First-principles data

Crystal	Space group	Method	ΔE_f [eV atom⁻¹]
LiFeRuO4	Imma	r²SCAN+U	-1.6
IrCu3H6	P6322	r²SCAN	0.1
Lu2ZnZrO6	R3, rhombohedral	HSE06	-3.1
LuB3O6	P63/mmc, hexagonal	GGA-PBE	-2.7
double perovskite Ba2MgWO6	Fm-3m, cubic	GGA-PBE	-2.7
Be2Al2O5	C2/m, monoclinic	GGA-PBE	-2.8
Ca2MnN2	I4/mmm, tetragonal	r²SCAN+rVV10	-0.9
Sr3Nb2O8	R-3m, rhombohedral	GGA-PBE	-2.9
KNi4Be2As2	I4/mmm	r²SCAN	-0.4
Sm4N2S3	C2/m, monoclinic	r²SCAN	-2.2
GdPt4Cd2	I4/mmm	r²SCAN	-0.6
SrSb2	P21/m	r²SCAN	-0.8